First-principles data

Formula; Symmetry; Case; Functional; Defect formation energy [eV]
NbCr; Pm-3m; Va(Nb)^0 center, 32-atom cell, Cr-rich growth conditions; r2SCAN meta-GGA; 5.2